Simulation summary

At the Boltzmann equation in PET-OMat, on a structure that the potential relaxed and DFT didn't level, orthorhombic EuTa2S4 in Pmm2, orthorhombic (temperature: 300) shows a relative coherence contribution to the lattice thermal conductivity at room temperature (BTE, machine-learned potential) of 0.36 %, a four-phonon scattering rate normalized to the total rate for heat-carrying phonons at room temperature (BTE with MLP force constants) of 10.3 %, a MLIP-BTE mean free path Λ_50 at 50% thermal conductivity accumulation at room temperature of 58.2 nm, a 300 K lattice thermal conductivity (LTC) along a from the Peierls–Boltzmann equation using a machine-learned potential of 18.02 W/m-K, a lattice thermal conductivity along the b axis at room temperature from the Boltzmann transport equation with a machine-learning potential of 5.45 W/m-K and a lattice thermal conductivity κ_L in the c direction at room temperature from the phonon BTE with a machine learning interatomic potential of 9.81 W/m-K.

At the Boltzmann equation in PET-MAD, on a structure that the potential relaxed and DFT didn't level, orthorhombic CaTiNiPtBi2 in I212121, orthorhombic (temperature: 300) shows a relative coherence contribution to the lattice thermal conductivity at room temperature (BTE, machine-learned potential) of 3.00 %, a four-phonon scattering rate normalized to the total rate for heat-carrying phonons at room temperature (BTE with MLP force constants) of 7.0 %, a MLIP-BTE mean free path Λ_50 at 50% thermal conductivity accumulation at room temperature of 40.5 nm, a 300 K lattice thermal conductivity (LTC) along a from the Peierls–Boltzmann equation using a machine-learned potential of 2.35 W/m-K, a lattice thermal conductivity along the b axis at room temperature from the Boltzmann transport equation with a machine-learning potential of 2.30 W/m-K and a lattice thermal conductivity κ_L in the c direction at room temperature from the phonon BTE with a machine learning interatomic potential of 2.06 W/m-K.

According to Boltzmann equation in PET-MAD, on a structure that the potential relaxed and DFT didn't, orthorhombic PbHfO4 in Cmmm, orthorhombic (temperature: 300, grain: 20) has a relative coherence contribution to the lattice thermal conductivity at room temperature (BTE, machine-learned potential) of 1.00 %, a four-phonon scattering rate normalized to the total rate for heat-carrying phonons at room temperature (BTE with MLP force constants) of 5.0 %, a MLIP-BTE mean free path Λ_50 at 50% thermal conductivity accumulation at room temperature of 41.5 nm, a 300 K lattice thermal conductivity (LTC) along a from the Peierls–Boltzmann equation using a machine-learned potential of 18.07 W/m-K, a lattice thermal conductivity along the b axis at room temperature from the Boltzmann transport equation with a machine-learning potential of 15.26 W/m-K and a lattice thermal conductivity κ_L in the c direction at room temperature from the phonon BTE with a machine learning interatomic potential of 24.72 W/m-K.

At the Boltzmann equation in PET-MAD, on a structure that the potential relaxed and DFT didn't level, MgHg3Te4 in P-43m (temperature: 300) shows a relative coherence contribution to the lattice thermal conductivity at room temperature (BTE, machine-learned potential) of 9.58 %, a four-phonon scattering rate normalized to the total rate for heat-carrying phonons at room temperature (BTE with MLP force constants) of 41.6 %, a MLIP-BTE mean free path Λ_50 at 50% thermal conductivity accumulation at room temperature of 78.9 nm, a 300 K lattice thermal conductivity (LTC) along a from the Peierls–Boltzmann equation using a machine-learned potential of 0.95 W/m-K, a lattice thermal conductivity along the b axis at room temperature from the Boltzmann transport equation with a machine-learning potential of 0.95 W/m-K and a lattice thermal conductivity κ_L in the c direction at room temperature from the phonon BTE with a machine learning interatomic potential of 0.95 W/m-K.